With vdW-DF-cx, we obtain for Sb₃Te₄ (R3̄m) a formation enthalpy of -0.06 eV per atom.